| compound | symmetry | system | method | remark | result | experiment |
|---|---|---|---|---|---|---|
| (11-20)-oriented In4NPAs2 surface | #160 | film 6.1 angstroms in thickness | PBEsol | - | E_surf 0.5 J/m2 | - |
| RhAl2 | Fm-3m | Ni substituting for Al, 1 in 16 | r2SCAN | doubtful | electronic density of states near the Fermi level (within about 0.4 eV) 0.466 states/eV per atom | - |
| Sn6SiGeO16 | Pmmm | - | MACE-MPA-0 (machine-learned potential) | - | ΔHf -1.9 eV/atom | - |
| Ga3As2Sb | P3m1 | S substituting for As (site 1 of 2), 1 in 8 | r2SCAN | - | lattice constant a 4.147 angstrom; cell length c 10.05 angstrom; mean dopant–neighbour distance over the 4 closest atoms 2.519 angstrom; per-atom volume change ΔV/V0 0.603 % | - |
| WTaTe4 | #187 | - | LDA | - | electronic density of states near the Fermi level (within about 0.4 eV) 0.444 states/eV per atom | - |
| yttrium orthoniobate | #13 | neutral native yttrium interstitial (Y_i), 24-atom supercell, referenced to the pure elements | PBE | doubtful: it includes the strain energy of another functional's geometry | formation energy E_f 3.5 eV | - |
| Ta2NbSi6 | #21 | neutral silicon-on-tantalum antisite (SiTa), 36-atom supercell, referenced to the pure elements | PET-OMat-S (machine-learned potential) | - | formation energy E_f 4.4 eV | - |
| GaAlNAs | #156 | carbon-for-nitrogen substitution (CN), site fraction 1/9 | PBE+D3(BJ) | - | electronic density of states near the Fermi level (within about 0.4 eV) 0.112 states/eV per atom | - |
| ordered Ge0.2Si0.8C | #160 | - | PBE0 | - | computed electronic band gap 3.4 eV | - |
| (001)-oriented rock-salt yttrium monoarsenide surface | - | film 5.7 angstroms in thickness | SevenNet-l3i5 (machine-learned potential) | - | E_surf 0.6 J/m2 | - |
| V2AlO4 | #141 | neutral vanadium vacancy (Vac_V), 28-atom supercell | PBE | - | average outward breathing displacement of the defect's nearest neighbours 0.097 angstrom; largest host-atom relaxation distance 0.160 angstrom | - |
| ordered Si0.5Ge0.5 | #187 | aluminum-for-silicon substitution (AlSi) (next to 4 Si), site fraction 1/36 | revPBE | - | computed HOMO-LUMO gap 0.000 eV | - |
| InAlAsSb | #160 | magnesium-for-indium substitution (MgIn), site fraction 1/7 | PBE | doubtful | cell length c 21.44 angstrom | - |
| thallium gallium ditelluride | #140 | - | BLYP | - | computed electronic band gap 0.8 eV | band gap = 1.2 eV (indirect) |
| TiSi | - | (001) film, about 10 Å thick, with V for the outermost Si | PBEsol | - | magnetic moment per atom 0.1 μB per atom | - |
| Cd2Zn2Te3Se | #42 | - | PBE | - | atomic volume 31 Å³/atom | - |
| SnSi5Ge6 | #156 | - | r2SCAN | - | lattice constant a 3.976 angstrom; cell length c 19.74 angstrom | - |
| TiSnS4 | #74 | - | PET-MAD-S 1.6 (machine-learned potential) | - | bulk modulus K 46 GPa | - |
| Cd2ZnHgTe4 | #8 | - | vdW-DF-C09 | - | formation energy referenced to the Cm phases of CdHgTe2 and CdZnTe2 3.660 meV atom⁻¹ | - |
| ScSbSeTe2 | R3m | sheet, 1 layer | r²SCAN+D3(BJ) | - | average nearest-neighbor distance ⟨dNN⟩ 2.852 angstrom; thickness t measured between outermost atomic centres 6.959 angstrom; lattice constant a 4.120 angstrom | - |
| (010)-oriented α-cadmium diphosphide surface | - | film 5.5 angstroms in thickness | PBE+D3(BJ) | doubtful: it includes the strain energy of another functional's geometry | E_surf 0.9 J/m2 | - |
| (010)-oriented BaCuF4 surface | #36 | film 21.4 angstroms in thickness | PBEsol | doubtful | magnetic moment per atom 0.2 μB per atom | - |
| ordered ThSi0.5Ge0.5 | #26 | - | PBEsol | - | ΔHf -0.7 eV/atom | - |
| InGaAlP3 | #156 | - | vdW-DF-C09 | - | computed largest gap near EF 0.987 eV; computed HOMO-LUMO gap 0.987 eV | - |